Relaxed structures from a DFT study of the bcc Mo(001) / 6.7 C atoms per nm² / bcc Mo(001) junction

They can include metastable forms and reference structures, such as a clean host or a free molecule. Learned potentials proposed many of the starting structures, and made any amorphous part.

The stack (4 C and 83 Mo atoms), relaxed in r2SCAN under constraints:
87
Lattice="7.0454 0 0 2.8181 8.4544 0 0 0 35" pbc="T T F"
Mo 4.932 0.705 6.5
Mo 0.705 2.114 6.5
Mo 3.523 3.523 6.5
Mo 6.341 4.932 6.5
Mo 2.114 6.341 6.5
Mo 4.932 7.75 6.5
Mo 0 0 8.075
Mo 2.818 1.409 8.075
Mo 5.636 2.818 8.075
Mo 1.409 4.227 8.075
Mo 4.227 5.636 8.075
Mo 7.045 7.045 8.075
Mo 4.932 0.705 9.651
Mo 0.705 2.114 9.651
Mo 3.523 3.523 9.651
Mo 6.341 4.932 9.651
Mo 2.114 6.341 9.651
Mo 4.932 7.75 9.651
Mo 2.816 1.412 11.225
Mo 5.64 2.83 11.215
Mo 1.417 4.23 11.215
Mo 4.234 5.637 11.236
Mo 7.041 7.039 11.24
Mo 2.822 8.452 11.201
Mo 4.921 0.708 12.696
Mo 0.707 2.113 12.8
Mo 3.538 3.527 12.796
Mo 6.353 4.918 12.816
Mo 2.117 6.33 12.796
Mo 4.933 7.758 12.822
Mo 6.939 0.019 14.288
Mo 1.463 4.233 14.338
Mo 2.856 1.383 14.424
Mo 5.622 2.749 14.392
Mo 4.28 5.668 14.4
Mo 7.019 7.119 14.51
C 4.922 0.656 14.957
C 4.476 1.617 16.002
Mo 0.807 2.186 16.028
Mo 3.5 3.606 15.978
Mo 6.483 4.653 15.963
Mo 2.087 6.238 15.997
C 5.622 6.412 16.003
Mo 4.47 7.983 16.082
Mo 5.986 0.297 16.926
Mo 2.992 1.435 17.542
Mo 5.531 2.863 17.613
Mo 1.416 4.223 17.643
Mo 4.186 5.632 17.567
Mo 6.912 6.978 17.608
C 0.969 0.649 17.655
Mo 7.61 2.043 19.109
Mo 4.761 7.804 19.129
Mo 3.433 3.524 19.215
Mo 6.264 4.921 19.193
Mo 9.077 6.361 19.169
Mo 4.8 0.688 19.336
Mo 4.113 5.65 20.73
Mo 6.914 7.038 20.749
Mo 2.697 1.417 20.753
Mo 5.524 2.834 20.766
Mo 8.356 4.248 20.753
Mo 9.726 8.441 20.774
Mo 7.631 2.12 22.326
Mo 3.405 3.53 22.34
Mo 6.223 4.937 22.325
Mo 9.041 6.34 22.343
Mo 4.815 7.75 22.317
Mo 4.809 0.705 22.365
Mo 6.929 0.005 23.899
Mo 2.701 1.414 23.899
Mo 5.52 2.823 23.899
Mo 8.338 4.232 23.899
Mo 4.111 5.641 23.899
Mo 6.929 7.051 23.899
Mo 4.815 0.71 25.474
Mo 7.633 2.119 25.474
Mo 3.406 3.528 25.474
Mo 6.224 4.937 25.474
Mo 9.042 6.346 25.474
Mo 4.815 7.755 25.474
Mo 6.929 0.005 27.05
Mo 2.701 1.414 27.05
Mo 5.52 2.823 27.05
Mo 8.338 4.232 27.05
Mo 4.111 5.641 27.05
Mo 6.929 7.051 27.05

The stack (4 C and 84 Mo atoms, net moment 0.8 μB), relaxed in r2SCAN under constraints:
88
Lattice="7.0454 0 0 2.8181 8.4544 0 0 0 35" pbc="T T F"
Mo 4.932 0.705 6.5
Mo 0.705 2.114 6.5
Mo 3.523 3.523 6.5
Mo 6.341 4.932 6.5
Mo 2.114 6.341 6.5
Mo 4.932 7.75 6.5
Mo 0 0 8.075
Mo 2.818 1.409 8.075
Mo 5.636 2.818 8.075
Mo 1.409 4.227 8.075
Mo 4.227 5.636 8.075
Mo 7.045 7.045 8.075
Mo 4.932 0.705 9.651
Mo 0.705 2.114 9.651
Mo 3.523 3.523 9.651
Mo 6.341 4.932 9.651
Mo 2.114 6.341 9.651
Mo 4.932 7.75 9.651
Mo 7.04 0.005 11.237
Mo 2.819 1.406 11.241
Mo 5.641 2.811 11.236
Mo 1.414 4.219 11.177
Mo 4.227 5.638 11.181
Mo 7.041 7.053 11.178
Mo 0.696 2.086 12.796
Mo 3.534 3.489 12.817
Mo 6.333 4.909 12.783
Mo 2.124 6.372 12.781
Mo 4.92 7.779 12.835
Mo 4.941 0.722 12.862
Mo 8.448 4.239 14.154
Mo 4.225 5.632 14.19
Mo 7.058 7.045 14.18
Mo 0.009 0.01 14.476
Mo 2.837 1.4 14.461
Mo 5.609 2.811 14.47
Mo 7.78 2.215 15.874
Mo 4.896 0.618 16.207
Mo 3.529 3.588 16.2
C 1.425 4.258 16.196
Mo 6.363 4.991 16.214
C 4.22 5.621 16.215
Mo 9.127 6.282 16.198
C 7.043 7.033 16.212
Mo 4.937 7.642 16.213
Mo 0.013 0.038 17.892
Mo 2.762 1.388 17.895
C 7.717 2.035 17.877
Mo 5.643 2.735 17.896
Mo 8.38 4.069 18.201
Mo 4.221 5.586 18.227
Mo 7.041 7.032 18.234
Mo 4.92 0.679 19.601
Mo 3.512 3.445 19.616
Mo 9.141 6.299 19.631
Mo 4.904 7.732 19.633
Mo 6.311 4.866 19.672
Mo 7.718 2.043 19.902
Mo 2.821 1.352 21.219
Mo 5.594 2.774 21.233
Mo 7.018 6.999 21.249
Mo 9.829 8.376 21.229
Mo 8.44 4.2 21.276
Mo 4.207 5.589 21.25
Mo 4.914 0.652 22.81
Mo 3.494 3.472 22.812
Mo 6.315 4.884 22.819
Mo 9.138 6.292 22.814
Mo 4.911 7.7 22.812
Mo 7.726 2.062 22.87
Mo 2.795 1.359 24.395
Mo 5.613 2.768 24.395
Mo 8.431 4.177 24.395
Mo 4.204 5.586 24.395
Mo 7.022 6.995 24.395
Mo 9.84 8.404 24.395
Mo 4.908 0.654 25.97
Mo 7.727 2.063 25.97
Mo 3.499 3.473 25.97
Mo 6.318 4.882 25.97
Mo 9.136 6.291 25.97
Mo 4.908 7.7 25.97
Mo 2.795 1.359 27.545
Mo 5.613 2.768 27.545
Mo 8.431 4.177 27.545
Mo 4.204 5.586 27.545
Mo 7.022 6.995 27.545
Mo 9.84 8.404 27.545

The stack (4 C and 84 Mo atoms, net moment 0.7 μB), relaxed in r2SCAN under constraints:
88
Lattice="7.0454 0 0 2.8181 8.4544 0 0 0 35" pbc="T T F"
Mo 4.932 0.705 6.5
Mo 0.705 2.114 6.5
Mo 3.523 3.523 6.5
Mo 6.341 4.932 6.5
Mo 2.114 6.341 6.5
Mo 4.932 7.75 6.5
Mo 0 0 8.075
Mo 2.818 1.409 8.075
Mo 5.636 2.818 8.075
Mo 1.409 4.227 8.075
Mo 4.227 5.636 8.075
Mo 7.045 7.045 8.075
Mo 4.932 0.705 9.651
Mo 0.705 2.114 9.651
Mo 3.523 3.523 9.651
Mo 6.341 4.932 9.651
Mo 2.114 6.341 9.651
Mo 4.932 7.75 9.651
Mo 2.823 1.399 11.235
Mo 5.643 2.809 11.175
Mo 1.41 4.226 11.181
Mo 4.22 5.646 11.175
Mo 7.04 7.053 11.239
Mo 2.818 8.452 11.241
Mo 0.719 2.071 12.775
Mo 3.51 3.501 12.777
Mo 6.345 4.958 12.781
Mo 9.151 6.387 12.822
Mo 4.924 0.678 12.861
Mo 4.943 7.769 12.873
Mo 5.617 2.817 14.15
Mo 8.458 4.247 14.166
Mo 4.234 5.639 14.174
Mo 2.816 1.388 14.476
Mo 7.059 7.054 14.504
Mo 2.817 8.447 14.48
Mo 7.7 2.247 15.902
Mo 4.938 0.738 16.177
C 5.601 2.819 16.182
Mo 3.581 3.564 16.222
C 1.422 4.257 16.19
Mo 6.297 4.897 16.187
C 4.23 5.619 16.206
Mo 2.123 6.266 16.196
Mo 4.935 7.653 16.207
Mo 0.044 0.01 17.889
Mo 2.79 1.35 17.87
C 0.741 2.01 17.898
Mo 7.085 7.028 17.883
Mo 5.717 2.723 18.199
Mo 1.405 4.075 18.181
Mo 4.263 5.594 18.226
Mo 4.955 0.622 19.583
Mo 3.555 3.438 19.646
Mo 2.122 6.303 19.576
Mo 4.968 7.716 19.592
Mo 6.369 4.899 19.65
Mo 0.736 2.025 19.922
Mo 2.876 1.332 21.213
Mo 4.25 5.585 21.237
Mo 7.065 6.989 21.172
Mo 2.831 8.357 21.208
Mo 5.64 2.765 21.269
Mo 1.445 4.196 21.259
Mo 4.96 0.633 22.798
Mo 3.543 3.464 22.808
Mo 6.366 4.881 22.8
Mo 2.141 6.283 22.796
Mo 4.96 7.689 22.794
Mo 0.727 2.052 22.863
Mo 2.845 1.348 24.381
Mo 5.663 2.757 24.381
Mo 1.436 4.166 24.381
Mo 4.254 5.575 24.381
Mo 7.072 6.984 24.381
Mo 2.845 8.393 24.381
Mo 4.959 0.644 25.956
Mo 0.732 2.053 25.956
Mo 3.55 3.462 25.956
Mo 6.368 4.871 25.956
Mo 2.141 6.28 25.956
Mo 4.959 7.689 25.956
Mo 2.845 1.348 27.531
Mo 5.663 2.757 27.531
Mo 1.436 4.166 27.531
Mo 4.254 5.575 27.531
Mo 7.072 6.984 27.531
Mo 2.845 8.393 27.531

The stack (4 C and 84 Mo atoms), relaxed in r2SCAN under constraints:
88
Lattice="7.0454 0 0 2.8181 8.4544 0 0 0 35" pbc="T T F"
Mo 4.932 0.705 6.5
Mo 0.705 2.114 6.5
Mo 3.523 3.523 6.5
Mo 6.341 4.932 6.5
Mo 2.114 6.341 6.5
Mo 4.932 7.75 6.5
Mo 0 0 8.075
Mo 2.818 1.409 8.075
Mo 5.636 2.818 8.075
Mo 1.409 4.227 8.075
Mo 4.227 5.636 8.075
Mo 7.045 7.045 8.075
Mo 4.932 0.705 9.651
Mo 0.705 2.114 9.651
Mo 3.523 3.523 9.651
Mo 6.341 4.932 9.651
Mo 2.114 6.341 9.651
Mo 4.932 7.75 9.651
Mo 7.04 0.011 11.226
Mo 2.816 1.419 11.241
Mo 5.639 2.817 11.239
Mo 1.415 4.219 11.231
Mo 4.231 5.63 11.175
Mo 7.039 7.052 11.172
Mo 4.942 0.739 12.785
Mo 3.507 3.489 12.844
Mo 6.356 4.887 12.807
Mo 2.125 6.334 12.783
Mo 4.916 7.792 12.76
Mo 7.743 2.124 12.887
Mo 4.217 5.623 14.148
Mo 7.062 7.023 14.121
Mo 0.015 0.009 14.403
Mo 2.804 1.438 14.467
Mo 5.638 2.829 14.476
Mo 1.412 4.226 14.467
Mo 4.929 0.614 15.858
Mo 4.957 7.639 15.895
Mo 7.756 2.164 16.149
C 7.06 7.004 16.143
Mo 3.553 3.627 16.176
Mo 6.349 4.986 16.164
C 4.238 5.629 16.175
Mo 9.145 6.329 16.162
Mo 7.052 0.12 17.866
C 4.913 0.821 17.853
Mo 2.802 1.463 17.864
Mo 5.598 2.822 17.852
Mo 8.441 4.286 17.879
C 4.909 7.9 17.885
Mo 7.012 7.265 18.133
Mo 4.222 5.836 18.17
Mo 7.739 2.224 19.561
Mo 3.513 3.62 19.552
Mo 6.347 5.011 19.561
Mo 9.136 6.44 19.625
Mo 4.934 0.827 19.88
Mo 4.907 7.881 19.907
Mo 8.453 4.326 21.141
Mo 7.026 0.115 21.245
Mo 2.795 1.562 21.221
Mo 5.644 2.96 21.184
Mo 4.209 5.711 21.243
Mo 7.053 7.112 21.268
Mo 7.736 2.231 22.797
Mo 3.512 3.633 22.788
Mo 6.335 5.03 22.787
Mo 9.156 6.439 22.802
Mo 4.92 0.82 22.853
Mo 4.93 7.853 22.856
Mo 7.037 0.109 24.377
Mo 2.81 1.518 24.377
Mo 5.628 2.927 24.377
Mo 8.447 4.336 24.377
Mo 4.219 5.745 24.377
Mo 7.037 7.154 24.377
Mo 4.924 0.814 25.952
Mo 7.742 2.223 25.952
Mo 3.515 3.632 25.952
Mo 6.333 5.041 25.952
Mo 9.151 6.45 25.952
Mo 4.924 7.859 25.952
Mo 7.037 0.109 27.528
Mo 2.81 1.518 27.528
Mo 5.628 2.927 27.528
Mo 8.447 4.336 27.528
Mo 4.219 5.745 27.528
Mo 7.037 7.154 27.528

One of the parted halves (2 C and 36 Mo atoms), relaxed in r2SCAN with the first 18 atoms held:
38
Lattice="7.0454 0 0 2.8181 8.4544 0 0 0 35" pbc="T T F"
Mo 4.932 0.705 6.5
Mo 0.705 2.114 6.5
Mo 3.523 3.523 6.5
Mo 6.341 4.932 6.5
Mo 2.114 6.341 6.5
Mo 4.932 7.75 6.5
Mo 0 0 8.075
Mo 2.818 1.409 8.075
Mo 5.636 2.818 8.075
Mo 1.409 4.227 8.075
Mo 4.227 5.636 8.075
Mo 7.045 7.045 8.075
Mo 4.932 0.705 9.651
Mo 0.705 2.114 9.651
Mo 3.523 3.523 9.651
Mo 6.341 4.932 9.651
Mo 2.114 6.341 9.651
Mo 4.932 7.75 9.651
Mo 2.793 1.417 11.195
Mo 5.636 2.818 11.198
Mo 1.433 4.219 11.195
Mo 4.203 5.644 11.195
Mo 7.045 7.046 11.198
Mo 2.843 8.446 11.195
Mo 4.932 0.705 12.684
Mo 6.341 4.932 12.683
Mo 7.729 2.121 12.865
Mo 3.544 3.515 12.865
Mo 9.138 6.348 12.865
Mo 4.953 7.743 12.865
Mo 6.854 0.064 14.284
Mo 3.008 1.347 14.284
Mo 5.636 2.821 14.341
Mo 8.265 4.291 14.283
Mo 4.416 5.574 14.283
Mo 7.043 7.044 14.341
C 4.931 0.705 14.862
C 6.34 4.933 14.862

One of the parted halves (2 C and 48 Mo atoms), relaxed in r2SCAN with the first 18 atoms held:
50
Lattice="7.0454 0 0 2.8181 8.4544 0 0 0 35" pbc="T T F"
Mo 2.795 1.359 24.395
Mo 5.613 2.768 24.395
Mo 8.431 4.177 24.395
Mo 4.204 5.586 24.395
Mo 7.022 6.995 24.395
Mo 9.84 8.404 24.395
Mo 4.908 0.654 25.97
Mo 7.727 2.063 25.97
Mo 3.499 3.473 25.97
Mo 6.318 4.882 25.97
Mo 9.136 6.291 25.97
Mo 4.908 7.7 25.97
Mo 2.795 1.359 27.545
Mo 5.613 2.768 27.545
Mo 8.431 4.177 27.545
Mo 4.204 5.586 27.545
Mo 7.022 6.995 27.545
Mo 9.84 8.404 27.545
C 2.797 1.359 16.033
C 4.206 5.588 16.032
Mo 3.501 3.473 16.543
Mo 4.91 7.696 16.542
Mo 4.718 0.718 16.602
Mo 0.874 1.999 16.602
Mo 6.128 4.941 16.602
Mo 2.282 6.226 16.603
Mo 5.593 2.774 18.021
Mo 1.407 4.169 18.021
Mo 7.002 7.001 18.021
Mo 2.817 8.396 18.021
Mo 2.796 1.358 18.211
Mo 4.205 5.585 18.211
Mo 4.932 0.645 19.699
Mo 7.704 2.071 19.699
Mo 3.5 3.471 19.696
Mo 6.341 4.873 19.7
Mo 9.113 6.298 19.699
Mo 4.909 7.699 19.696
Mo 5.619 2.766 21.221
Mo 8.425 4.178 21.222
Mo 7.029 6.993 21.221
Mo 9.834 8.406 21.221
Mo 2.795 1.358 21.259
Mo 4.204 5.585 21.259
Mo 4.911 0.653 22.843
Mo 7.725 2.064 22.842
Mo 3.499 3.472 22.828
Mo 6.32 4.88 22.843
Mo 9.133 6.292 22.843
Mo 4.909 7.699 22.828

One of the parted halves (2 C and 42 Mo atoms), relaxed in r2SCAN with the first 18 atoms held:
44
Lattice="7.0454 0 0 2.8181 8.4544 0 0 0 35" pbc="T T F"
Mo 2.795 1.359 24.395
Mo 5.613 2.768 24.395
Mo 8.431 4.177 24.395
Mo 4.204 5.586 24.395
Mo 7.022 6.995 24.395
Mo 9.84 8.404 24.395
Mo 4.908 0.654 25.97
Mo 7.727 2.063 25.97
Mo 3.499 3.473 25.97
Mo 6.318 4.882 25.97
Mo 9.136 6.291 25.97
Mo 4.908 7.7 25.97
Mo 2.795 1.359 27.545
Mo 5.613 2.768 27.545
Mo 8.431 4.177 27.545
Mo 4.204 5.586 27.545
Mo 7.022 6.995 27.545
Mo 9.84 8.404 27.545
C 7.725 2.064 17.605
C 9.135 6.291 17.605
Mo 8.43 4.179 18.11
Mo 9.839 8.403 18.11
Mo 2.608 1.421 18.166
Mo 5.798 2.706 18.166
Mo 4.018 5.648 18.167
Mo 7.206 6.935 18.167
Mo 4.925 0.649 19.597
Mo 3.481 3.478 19.597
Mo 6.334 4.876 19.597
Mo 4.891 7.706 19.597
Mo 7.726 2.064 19.787
Mo 9.135 6.291 19.787
Mo 2.821 1.351 21.248
Mo 5.586 2.776 21.248
Mo 8.431 4.177 21.249
Mo 4.229 5.578 21.248
Mo 6.996 7.004 21.248
Mo 9.84 8.405 21.249
Mo 4.904 0.656 22.802
Mo 7.726 2.064 22.834
Mo 3.504 3.471 22.802
Mo 6.313 4.883 22.802
Mo 9.135 6.291 22.834
Mo 4.913 7.699 22.802

One of the parted halves (2 C and 48 Mo atoms), relaxed in r2SCAN with the first 18 atoms held:
50
Lattice="7.0454 0 0 2.8181 8.4544 0 0 0 35" pbc="T T F"
Mo 4.932 0.705 6.5
Mo 0.705 2.114 6.5
Mo 3.523 3.523 6.5
Mo 6.341 4.932 6.5
Mo 2.114 6.341 6.5
Mo 4.932 7.75 6.5
Mo 0 0 8.075
Mo 2.818 1.409 8.075
Mo 5.636 2.818 8.075
Mo 1.409 4.227 8.075
Mo 4.227 5.636 8.075
Mo 7.045 7.045 8.075
Mo 4.932 0.705 9.651
Mo 0.705 2.114 9.651
Mo 3.523 3.523 9.651
Mo 6.341 4.932 9.651
Mo 2.114 6.341 9.651
Mo 4.932 7.75 9.651
Mo 0 0 11.218
Mo 2.82 1.408 11.203
Mo 5.634 2.819 11.203
Mo 1.409 4.228 11.218
Mo 4.23 5.636 11.203
Mo 7.043 7.047 11.203
Mo 4.926 0.707 12.824
Mo 0.705 2.114 12.787
Mo 3.529 3.521 12.824
Mo 6.335 4.934 12.824
Mo 2.114 6.341 12.787
Mo 4.938 7.749 12.824
Mo 0.001 0.001 14.35
Mo 2.841 1.402 14.346
Mo 5.614 2.827 14.347
Mo 1.409 4.228 14.35
Mo 4.251 5.629 14.347
Mo 7.023 7.054 14.346
Mo 0.705 2.115 15.836
Mo 2.114 6.342 15.836
Mo 4.953 0.698 16.025
Mo 3.502 3.531 16.025
Mo 6.362 4.926 16.026
Mo 4.912 7.758 16.026
Mo 2.628 1.474 17.444
Mo 5.827 2.755 17.444
Mo 4.037 5.699 17.443
Mo 7.236 6.984 17.444
Mo 0.001 -0.001 17.503
Mo 8.454 4.23 17.503
C 0.704 2.114 18.014
C 2.114 6.341 18.014

One of the parted halves (2 C and 36 Mo atoms), relaxed in r2SCAN with the first 18 atoms held:
38
Lattice="7.0454 0 0 2.8181 8.4544 0 0 0 35" pbc="T T F"
Mo 2.795 1.359 24.395
Mo 5.613 2.768 24.395
Mo 8.431 4.177 24.395
Mo 4.204 5.586 24.395
Mo 7.022 6.995 24.395
Mo 9.84 8.404 24.395
Mo 4.908 0.654 25.97
Mo 7.727 2.063 25.97
Mo 3.499 3.473 25.97
Mo 6.318 4.882 25.97
Mo 9.136 6.291 25.97
Mo 4.908 7.7 25.97
Mo 2.795 1.359 27.545
Mo 5.613 2.768 27.545
Mo 8.431 4.177 27.545
Mo 4.204 5.586 27.545
Mo 7.022 6.995 27.545
Mo 9.84 8.404 27.545
C 2.819 1.339 19.196
C 8.408 4.195 19.197
Mo 0.841 2.131 19.705
Mo 3.342 3.406 19.706
Mo 4.804 0.76 19.769
Mo 6.421 4.775 19.77
Mo 2.095 6.137 19.779
Mo 4.902 7.851 19.779
Mo 5.614 2.769 21.187
Mo 4.194 5.586 21.182
Mo 7.023 6.996 21.172
Mo 2.806 8.406 21.182
Mo 2.796 1.371 21.37
Mo 8.431 4.165 21.37
Mo 4.923 0.634 22.848
Mo 6.304 4.902 22.848
Mo 2.106 6.317 22.84
Mo 4.893 7.674 22.839
Mo 7.692 2.038 22.858
Mo 3.535 3.498 22.858

One of the parted halves (2 C and 36 Mo atoms), relaxed in r2SCAN with the first 18 atoms held:
38
Lattice="7.0454 0 0 2.8181 8.4544 0 0 0 35" pbc="T T F"
Mo 4.932 0.705 6.5
Mo 0.705 2.114 6.5
Mo 3.523 3.523 6.5
Mo 6.341 4.932 6.5
Mo 2.114 6.341 6.5
Mo 4.932 7.75 6.5
Mo 0 0 8.075
Mo 2.818 1.409 8.075
Mo 5.636 2.818 8.075
Mo 1.409 4.227 8.075
Mo 4.227 5.636 8.075
Mo 7.045 7.045 8.075
Mo 4.932 0.705 9.651
Mo 0.705 2.114 9.651
Mo 3.523 3.523 9.651
Mo 6.341 4.932 9.651
Mo 2.114 6.341 9.651
Mo 4.932 7.75 9.651
Mo 7.021 0.008 11.195
Mo 2.818 1.409 11.198
Mo 5.661 2.81 11.195
Mo 8.43 4.235 11.195
Mo 4.227 5.636 11.198
Mo 7.07 7.037 11.195
Mo 3.523 3.523 12.683
Mo 4.932 7.75 12.683
Mo 4.911 0.712 12.865
Mo 0.725 2.106 12.865
Mo 6.32 4.939 12.865
Mo 2.135 6.333 12.864
Mo 2.818 1.41 14.341
Mo 5.447 2.881 14.283
Mo 1.598 4.164 14.283
Mo 4.227 5.634 14.341
Mo 6.855 7.108 14.284
Mo 3.008 8.39 14.284
C 3.523 3.522 14.862
C 4.931 7.748 14.861

One of the parted halves (2 C and 48 Mo atoms), relaxed in r2SCAN with the first 18 atoms held:
50
Lattice="7.0454 0 0 2.8181 8.4544 0 0 0 35" pbc="T T F"
Mo 2.795 1.359 24.395
Mo 5.613 2.768 24.395
Mo 8.431 4.177 24.395
Mo 4.204 5.586 24.395
Mo 7.022 6.995 24.395
Mo 9.84 8.404 24.395
Mo 4.908 0.654 25.97
Mo 7.727 2.063 25.97
Mo 3.499 3.473 25.97
Mo 6.318 4.882 25.97
Mo 9.136 6.291 25.97
Mo 4.908 7.7 25.97
Mo 2.795 1.359 27.545
Mo 5.613 2.768 27.545
Mo 8.431 4.177 27.545
Mo 4.204 5.586 27.545
Mo 7.022 6.995 27.545
Mo 9.84 8.404 27.545
C 5.614 2.771 16.032
C 7.021 6.995 16.031
Mo 4.908 0.659 16.542
Mo 6.316 4.879 16.542
Mo 7.538 2.127 16.601
Mo 3.689 3.412 16.603
Mo 8.944 6.355 16.601
Mo 5.099 7.636 16.602
Mo 2.815 1.352 18.02
Mo 8.411 4.184 18.021
Mo 4.225 5.58 18.02
Mo 9.82 8.412 18.02
Mo 5.613 2.768 18.21
Mo 7.022 6.996 18.21
Mo 4.908 0.655 19.695
Mo 0.703 2.056 19.699
Mo 3.477 3.481 19.699
Mo 6.317 4.883 19.696
Mo 2.113 6.283 19.699
Mo 4.885 7.708 19.699
Mo 2.788 1.361 21.221
Mo 1.392 4.176 21.221
Mo 4.198 5.589 21.221
Mo 2.801 8.402 21.221
Mo 5.613 2.768 21.259
Mo 7.022 6.996 21.259
Mo 4.908 0.655 22.827
Mo 7.728 2.063 22.843
Mo 3.497 3.474 22.842
Mo 6.317 4.882 22.827
Mo 9.137 6.29 22.843
Mo 4.907 7.701 22.842

One of the parted halves (2 C and 42 Mo atoms), relaxed in r2SCAN with the first 18 atoms held:
44
Lattice="7.0454 0 0 2.8181 8.4544 0 0 0 35" pbc="T T F"
Mo 4.932 0.705 6.5
Mo 0.705 2.114 6.5
Mo 3.523 3.523 6.5
Mo 6.341 4.932 6.5
Mo 2.114 6.341 6.5
Mo 4.932 7.75 6.5
Mo 0 0 8.075
Mo 2.818 1.409 8.075
Mo 5.636 2.818 8.075
Mo 1.409 4.227 8.075
Mo 4.227 5.636 8.075
Mo 7.045 7.045 8.075
Mo 4.932 0.705 9.651
Mo 0.705 2.114 9.651
Mo 3.523 3.523 9.651
Mo 6.341 4.932 9.651
Mo 2.114 6.341 9.651
Mo 4.932 7.75 9.651
Mo 7.041 0.001 11.244
Mo 2.818 1.409 11.211
Mo 5.641 2.817 11.244
Mo 8.45 4.228 11.243
Mo 4.227 5.636 11.211
Mo 7.05 7.044 11.244
Mo 4.958 0.696 12.798
Mo 7.724 2.122 12.798
Mo 3.523 3.523 12.796
Mo 6.367 4.924 12.798
Mo 9.133 6.349 12.798
Mo 4.932 7.75 12.797
Mo 2.818 1.409 14.258
Mo 4.227 5.636 14.259
Mo 5.62 2.824 14.449
Mo 1.426 4.222 14.448
Mo 7.029 7.051 14.449
Mo 2.835 8.449 14.449
Mo 4.746 0.767 15.879
Mo 0.891 2.053 15.879
Mo 3.524 3.524 15.935
Mo 6.156 4.993 15.879
Mo 2.299 6.279 15.879
Mo 4.932 7.749 15.935
C 2.819 1.41 16.441
C 4.228 5.637 16.441

One of the parted halves (2 C and 42 Mo atoms), relaxed in r2SCAN with the first 18 atoms held:
44
Lattice="7.0454 0 0 2.8181 8.4544 0 0 0 35" pbc="T T F"
Mo 2.795 1.359 24.395
Mo 5.613 2.768 24.395
Mo 8.431 4.177 24.395
Mo 4.204 5.586 24.395
Mo 7.022 6.995 24.395
Mo 9.84 8.404 24.395
Mo 4.908 0.654 25.97
Mo 7.727 2.063 25.97
Mo 3.499 3.473 25.97
Mo 6.318 4.882 25.97
Mo 9.136 6.291 25.97
Mo 4.908 7.7 25.97
Mo 2.795 1.359 27.545
Mo 5.613 2.768 27.545
Mo 8.431 4.177 27.545
Mo 4.204 5.586 27.545
Mo 7.022 6.995 27.545
Mo 9.84 8.404 27.545
C 7.727 2.062 17.605
C 9.136 6.292 17.604
Mo 8.431 4.178 18.109
Mo 9.84 8.403 18.11
Mo 2.609 1.42 18.165
Mo 5.798 2.704 18.167
Mo 4.019 5.648 18.166
Mo 7.207 6.935 18.167
Mo 4.925 0.649 19.597
Mo 3.482 3.478 19.596
Mo 6.334 4.876 19.596
Mo 4.892 7.705 19.597
Mo 7.726 2.063 19.787
Mo 9.136 6.29 19.787
Mo 2.821 1.351 21.247
Mo 5.587 2.776 21.247
Mo 8.431 4.177 21.249
Mo 4.23 5.578 21.247
Mo 6.996 7.003 21.247
Mo 9.84 8.404 21.249
Mo 4.904 0.656 22.802
Mo 7.727 2.063 22.834
Mo 3.504 3.471 22.802
Mo 6.313 4.883 22.802
Mo 9.136 6.291 22.834
Mo 4.913 7.698 22.802

One of the parted halves (3 C and 36 Mo atoms), relaxed in r2SCAN with the first 18 atoms held:
39
Lattice="7.0454 0 0 2.8181 8.4544 0 0 0 35" pbc="T T F"
Mo 4.932 0.705 6.5
Mo 0.705 2.114 6.5
Mo 3.523 3.523 6.5
Mo 6.341 4.932 6.5
Mo 2.114 6.341 6.5
Mo 4.932 7.75 6.5
Mo 0 0 8.075
Mo 2.818 1.409 8.075
Mo 5.636 2.818 8.075
Mo 1.409 4.227 8.075
Mo 4.227 5.636 8.075
Mo 7.045 7.045 8.075
Mo 4.932 0.705 9.651
Mo 0.705 2.114 9.651
Mo 3.523 3.523 9.651
Mo 6.341 4.932 9.651
Mo 2.114 6.341 9.651
Mo 4.932 7.75 9.651
Mo 2.781 1.385 11.199
Mo 5.662 2.805 11.193
Mo 1.414 4.234 11.205
Mo 4.22 5.671 11.201
Mo 7.038 7.05 11.215
Mo 2.83 8.44 11.193
Mo 4.936 0.713 12.695
Mo 3.546 3.518 12.697
Mo 6.338 4.916 12.699
Mo 0.705 2.108 12.864
Mo 9.14 6.352 12.877
Mo 4.935 7.739 12.884
Mo 6.874 0.086 14.289
Mo 4.325 5.454 14.341
Mo 3.015 1.481 14.36
Mo 5.531 2.887 14.43
Mo 8.436 4.211 14.357
Mo 6.995 7.008 14.354
C 4.927 0.657 14.85
C 3.431 3.54 14.841
C 6.413 4.924 14.84

One of the parted halves (1 C and 48 Mo atoms), relaxed in r2SCAN with the first 18 atoms held:
49
Lattice="7.0454 0 0 2.8181 8.4544 0 0 0 35" pbc="T T F"
Mo 2.795 1.359 24.395
Mo 5.613 2.768 24.395
Mo 8.431 4.177 24.395
Mo 4.204 5.586 24.395
Mo 7.022 6.995 24.395
Mo 9.84 8.404 24.395
Mo 4.908 0.654 25.97
Mo 7.727 2.063 25.97
Mo 3.499 3.473 25.97
Mo 6.318 4.882 25.97
Mo 9.136 6.291 25.97
Mo 4.908 7.7 25.97
Mo 2.795 1.359 27.545
Mo 5.613 2.768 27.545
Mo 8.431 4.177 27.545
Mo 4.204 5.586 27.545
Mo 7.022 6.995 27.545
Mo 9.84 8.404 27.545
C 7.019 6.991 16.037
Mo 4.836 0.5 16.618
Mo 6.377 5.032 16.618
Mo 8.995 6.365 16.623
Mo 5.044 7.618 16.623
Mo 7.577 2.043 16.669
Mo 3.665 3.486 16.665
Mo 2.791 1.365 18.016
Mo 8.433 4.167 18.016
Mo 5.615 2.765 18.067
Mo 4.219 5.572 18.054
Mo 9.824 8.414 18.051
Mo 7.022 6.993 18.231
Mo 4.912 0.676 19.712
Mo 0.688 2.063 19.704
Mo 3.494 3.469 19.701
Mo 6.314 4.856 19.712
Mo 2.112 6.275 19.707
Mo 4.885 7.712 19.707
Mo 2.79 1.362 21.219
Mo 5.613 2.767 21.237
Mo 1.391 4.171 21.219
Mo 4.204 5.583 21.236
Mo 9.84 8.405 21.235
Mo 7.022 6.994 21.261
Mo 4.91 0.655 22.842
Mo 7.728 2.062 22.846
Mo 3.498 3.472 22.845
Mo 6.316 4.88 22.842
Mo 9.139 6.288 22.846
Mo 4.905 7.701 22.846
